Calculated properties

With r2SCAN+D3(BJ), we obtain for fcc argon a photon energy at which the absorption coefficient reaches 10 μm⁻¹ of 10.20 eV, a reflectivity R(λ = 589 nm) of 2.521 %, a n at 589 nm of 1.377, an imaginary part of the refractive index at 589 nm of 0.000, a n at 193 nm of 1.439 and an imaginary part of the refractive index at 193 nm of 0.000. In the lab, it shows a refractive index of 1.29 (solid, 20 K). Calculations on carbon dioxide (#136) with rev-vdW-DF2 yield a photon energy at which the absorption coefficient reaches 10 μm⁻¹ of 7.688 eV, a reflectivity R(λ = 589 nm) of 5.178 %, a n at 589 nm of 1.589, an imaginary part of the refractive index at 589 nm of 0.000, a n at 193 nm of 1.941 and an imaginary part of the refractive index at 193 nm of 0.000. In experiments on CO2 (solid, Pa-3), the refractive index is 1.41 (at 589 nm). Calculations on Li3NbO4 (I-43m) with MGGAC yield a photon energy at which the absorption coefficient reaches 10 μm⁻¹ of 5.183 eV, a reflectivity R(λ = 589 nm) of 11.58 %, a n at 589 nm of 2.032, an imaginary part of the refractive index at 589 nm of 0.000, a n at 193 nm of 1.981 and an imaginary part of the refractive index at 193 nm of 1.437. With r2SCAN+D3(BJ), we obtain for SiSe2 (Ibam) (at 4 GPa) a photon energy at which the absorption coefficient reaches 10 μm⁻¹ of 3.236 eV, a reflectivity R(λ = 589 nm) of 22.46 %, a n at 589 nm of 2.802, an imaginary part of the refractive index at 589 nm of 0.001, a n at 193 nm of 2.998 and an imaginary part of the refractive index at 193 nm of 2.210. Calculations on Cd3 Ga3 O14 Sb1 Si2 (#150) with PBEsol yield a photon energy at which the absorption coefficient reaches 10 μm⁻¹ of 3.771 eV, a reflectivity R(λ = 589 nm) of 12.18 %, a n at 589 nm of 2.072, an imaginary part of the refractive index at 589 nm of 0.001, a n at 193 nm of 2.189 and an imaginary part of the refractive index at 193 nm of 0.498. Calculations on Zn5STe4 (I-4) with DD-PBE0 yield a photon energy at which the absorption coefficient reaches 10 μm⁻¹ of 3.014 eV, a reflectivity R(λ = 589 nm) of 26.75 %, a n at 589 nm of 3.136, an imaginary part of the refractive index at 589 nm of 0.131, a n at 193 nm of 1.995 and an imaginary part of the refractive index at 193 nm of 2.328. With r2SCAN, we obtain for BaZnO2 (P4/nmm) a photon energy at which the absorption coefficient reaches 10 μm⁻¹ of 4.034 eV, a reflectivity R(λ = 589 nm) of 12.88 %, a n at 589 nm of 2.120, an imaginary part of the refractive index at 589 nm of 0.000, a n at 193 nm of 2.425 and an imaginary part of the refractive index at 193 nm of 0.671. With PBEsol, we obtain for Bi2 Li1 Nb1 O6 (#146) (R3 configuration, 71% heteroatomic pairs) (remark: doubtful: a label or description may not fit the structure that was computed) a photon energy at which the absorption coefficient reaches 10 μm⁻¹ of 3.094 eV, a reflectivity R(λ = 589 nm) of 22.77 %, a n at 589 nm of 2.825, an imaginary part of the refractive index at 589 nm of 0.000, a n at 193 nm of 2.124 and an imaginary part of the refractive index at 193 nm of 1.991.